First-principles data

WTa4 in I4/m
functional: DFT (r2SCAN)
ε_2 at 0.5 eV excluding the intraband (Drude) term: 67
ε_2 at 0.75 eV excluding the intraband (Drude) term: 59
ε_2 at 1 eV excluding the intraband (Drude) term: 28
ε_2 at 1.25 eV excluding the intraband (Drude) term: 15
ε_2 at 1.5 eV excluding the intraband (Drude) term: 12
ε_2 at 2 eV excluding the intraband (Drude) term: 13

IrRuLaB2 in I-4m2
functional: DFT (r2SCAN)
Ir 5d orbital occupancy per atom: 7.8
Ir 5d-band center vs. E_F (occupied states): -3.75 eV
B 2p orbital occupancy per atom: 2.4
B 2p-band center vs. E_F (occupied states): -3.70 eV